1. outward diffusion of B at the Cu(111) surface, 2.0 B atoms/nm², from its most stable site 2.15 to 4.3 Å deep to that up to 2.15 Å deep: BEEF-vdW + harmonic transition-state theory on rescaled rev-vdW-DF2 geometries and vibrations (remark: not checked against measurements) log10 of the rate constant in s⁻¹ (200 °C) 3.7, log10 of the rate constant in s⁻¹ (300 °C) 5.4, log10 of the rate constant in s⁻¹ (400 °C) 6.5
2. aluminum nitride (AlN) in #186, ordered alloy with Sc substituting for 1 of 4 Al atoms, B4 (wurtzite) lattice, electrically neutral P3m1 cell of Al3ScN4, layered ordering with all-Sc (0001) planes, [-12-10] shear deformation on (10-10), all other stresses held at zero: r²SCAN strain normal to the plane (at 1.4% shear strain) 0.0 %, strain normal to the plane (at 3.5% shear strain) 0.1 %, strain normal to the plane (at 7% shear strain) 0.5 %, strain normal to the plane (at 10.5% shear strain) 1.1 %, strain normal to the plane (at 14% shear strain) 1.8 %, strain normal to the plane (at 17.5% shear strain) 2.6 %
3. gaseous La(tBu)Cl2⁺, doublet, rearranged, cation of: (tert-butyl)dichlorolanthanum: ωB97X-D3(BJ) Hirshfeld charge on the La atom 1.00 e, Hirshfeld charge on each Cl atom -0.25 e, Hirshfeld spin population on the La atom 0.13, Hirshfeld spin population on each Cl atom 0.00
4. CsCl-type LuPd, monocrystalline with (111) top facet, current flow along [10-1], zero surface specularity: r2SCAN + a Boltzmann size-effect model (remark: not checked against measurements; its bulk resistivity comes from a calculation that missed its lab check) square-wire resistivity at 295 K (5 nm wide) 25.2 μΩ cm, square-wire resistivity at 295 K (10 nm wide) 16.4 μΩ cm, square-wire resistivity at 295 K (20 nm wide) 11.9 μΩ cm
5. Pt in #225, N interstitial defect (N_i), lowest-energy site, N coordinated by 4 Pt, relative to gas-phase N2: PBEsol on rescaled r2SCAN geometries (remark: the same calculation in r2SCAN missed its lab check on heats of solution; run without spin, though r2SCAN would give the crystal moments) solution energy (without zero-point energy) 2.00 eV, solution energy (with zero-point energy from r2SCAN) 2.05 eV
6. gas-phase electron–Si2Br6 collision process yielding the SiBr3SiBr2⁺ fragment ion, a neutral Br atom and 2 free electrons, parent molecule: hexabromodisilane: r2SCAN-D4//ωB97X-D3(BJ) (remark: not checked against measurements) thermochemical threshold energy at 0 K 11.09 eV
7. SiCl2I2(ads) → SiCl2I(ads) + I(ads) on CoSi(100) with mixed Co/Si termination: harmonic transition-state theory on rev-vdW-DF2 (remark: this method missed its lab check on barriers; an adsorbed state has a lower form, perhaps behind a barrier) log10 of the forward rate constant in s⁻¹ (200 °C) 11.6, log10 of the forward rate constant in s⁻¹ (300 °C) 11.8, log10 of the forward rate constant in s⁻¹ (400 °C) 12.0
8. Σ3(11 11 -4)/(1 1 16)[1-10] asymmetric tilt GB in bcc W: r²SCAN (remark: this method missed its lab check) grain boundary energy 1.907 J/m², excess volume per area 0.21 Å
9. monoclinic (P21/c) Hf0.5Zr0.5O2 with Zn on 3.12% of the cation sites and compensating vacancies on 1.56% of the O sites, stress-free, one quasi-random Zr16Hf15ZnO63 cell: HSE06 on r2SCAN+rVV10 geometries (remark: not checked against measurements) energy relative to the polar Pca21 phase -65.5 meV per formula unit
10. ZB GaN:Be,O (8.33% of cations replaced by Be, 8.33% of anions by O), zero stress, one Ga44Be4N44O4 special quasirandom structure (SQS): LDA (remark: not checked against measurements) lattice constant a 4.414 Å
11. metal-ferroelectric-metal stack of (111)-oriented Pca2_1 HfO2 and Pt(111) electrodes at zero bias, 6 cation planes thick, fcc Pt strained to fit the film, abrupt single-domain model, polarization counted from cubic fluorite, planes counted from the interface that the polarization points away from: r2SCAN+rVV10 (remark: not checked against measurements; an electrode reconstructed) mean cation Bader charge in cation plane 1 2.61 e, mean cation Bader charge in cation plane 2 2.66 e, mean cation Bader charge in cation plane 3 2.66 e, mean cation Bader charge in cation plane 4 2.66 e, mean cation Bader charge in cation plane 5 2.66 e, mean cation Bader charge in cation plane 6 2.58 e
12. single layer of SnS-type SnSe, in a form with no polar shift, on its own relaxed lattice: r2SCAN+rVV10 (remark: not checked against measurements) energy relative to the polar form 29.85 meV per 4-atom cell
13. H2 adsorbed on Rh(111) precovered with 4.0 Cl per nm², 1.01 nm² cell: rev-vdW-DF2 shortest bond from adsorbate H to surface Rh 1.70 Å, H-H bond length within the adsorbate 0.91 Å
14. wurtzite Al0.67Sc0.33N with Gd on 16.7% of the cation sites, stress-free, one quasi-random Al24Sc16Gd8N48 cell, uniform polarization reversal through the layered hexagonal structure: r²SCAN (remark: the same calculation in r2SCAN+rVV10 missed its lab check; real films switch at far lower fields) intrinsic coercive field from the path's steepest slope (forward) 14.0 MV/cm, intrinsic coercive field from the path's steepest slope (backward) 14.8 MV/cm
15. OH-terminated amorphous Al2O3 (7.2 OH nm⁻²), P atom (bonded to 3 H, and to Al of the surface) of intact adsorbed PH3, θ = 0.90 nm⁻²: r2SCAN ΔSCF on r2SCAN+rVV10 geometries (remark: its lab check passed, but had no case like this; one small patch, and a learned potential made the glass; the surface is metastable, as it has a lower form) core-level P 2p3/2 binding energy (from the vacuum level of the adsorbate-free surface, calibrated to one measured line) 137.13 eV
16. amorphous ternary oxide containing indium and zinc in a mole ratio of 1 to 1, Zn atom (bonded to 4 O; 3.32 Å from the defect) at an O vacancy (charge 0; the missing O was bonded to 2 In and 3 Zn; nearest metals Zn at 1.7 Å, In at 2.0 Å, Zn at 2.2 Å, Zn at 2.6 Å and In at 2.6 Å): LAK on r2SCAN geometries (remark: such values missed their lab check; a learned potential made the glass) quadrupole coupling C_Q of ⁶⁷Zn 16.4 MHz
17. monoclinic Ga2O3, P-on-O substitution (P_O), 3-fold O site (bonded to 2 tetrahedral Ga), q = +1, off-site P, without phonon–carrier scattering, defect density 1e20 cm⁻³: PBEsol (partly with r2SCAN force constants) + T-matrix and Boltzmann transport (remark: the same calculation in r2SCAN missed its lab check on dopants that give free carriers; the defect's scattering is probably a little low) mean phonon-defect scattering rate (1.5 THz) 2.9 ns⁻¹, mean phonon-defect scattering rate (2 THz) 20 ns⁻¹, mean phonon-defect scattering rate (3 THz) 110 ns⁻¹, mean phonon-defect scattering rate (4 THz) 110 ns⁻¹, mean phonon-defect scattering rate (6 THz) 110 ns⁻¹
18. gaseous InEtCl, name: chloro(ethyl)indium: binary-encounter-Bethe (BEB) theory on Hartree-Fock orbitals with an ωB97M-V threshold (remark: not checked against measurements) total electron-impact ionization cross section at 8 eV 0.0357 Å², total electron-impact ionization cross section at 10 eV 0.361 Å², total electron-impact ionization cross section at 12 eV 0.927 Å², total electron-impact ionization cross section at 15 eV 2.50 Å², total electron-impact ionization cross section at 20 eV 5.45 Å², total electron-impact ionization cross section at 30 eV 9.27 Å²
19. rutile TiO2 with 1 Al for Ti and 1 Ta for Ti in 8 formula units, lowest arrangement found, (110) film at 0% biaxial strain, space group Cm, the ideal rutile cell's axes a ≤ b: PBEsol on r2SCAN+rVV10 geometries (remark: not checked against measurements; for one orientation of the dopants) mean Born effective charge of Ta along a 7.09 e, mean Born effective charge of Ta along b 7.09 e, mean Born effective charge of Ta along c 8.60 e, mean Born effective charge of O along a -2.90 e, mean Born effective charge of O along b -2.90 e, mean Born effective charge of O along c -3.40 e
20. ordered Hf0.5Zr0.5O2 in #65, Ti-on-Zr substitution (Ti_Zr): r2SCAN with HSE06 band edges (remark: less sure for a partly filled d or f shell; the host's gap may be too narrow; this method missed its lab check) transition level above valence band (0/-1) 3.85 eV, transition level below conduction band (0/-1) 1.44 eV
21. amorphous HfO2 sandwiched between TiN(001) electrodes, Hf atom (bonded to 6 O at 1.99 to 2.33 Å and 1 N at 2.42 Å; 2.6 Å into the amorphous HfO2 from the electrode's outer plane) in a stack: LAK ΔSCF on r2SCAN geometries (remark: atoms' shifts narrowly missed their lab check; one small model of the interface; the stack has a lower, rebuilt form; a final state screened by an electron from the metal, up to 1 eV under the poorly screened one; the oxide's binding energies are probably too high) difference of the Hf 4f binding energy from that of gaseous HfF4 (the solid's counted from the Fermi level, and the gas's from the vacuum level) -7.84 eV
22. α-Ti in #194, Zn substitutional (Zn_Ti): GGA-PBEsol (remark: this method missed its lab check) lowest principal value of the elastic dipole (positive if it expands the crystal) -3.1 eV, middle principal value of the elastic dipole (positive if it expands the crystal) -3.1 eV, highest principal value of the elastic dipole (positive if it expands the crystal) -2.1 eV
23. (31-42) twin boundary in hcp hafnium: r²SCAN (remark: not checked against measurements) work of cleaving the perfect crystal on the boundary's planes 4.12 J/m²
24. δ-Ni2Si(100) slab with one atom of its terminating Ni plane replaced by Sb, axes chosen so that b < a < c: rev-vdW-DF2 (remark: this method missed its lab check on pure metals; the clean slab may be magnetic) substitution energy (Sb taken from gaseous SbH3 minus 3/2 H2, Ni returned to ferromagnetic solid Ni) -1.88 eV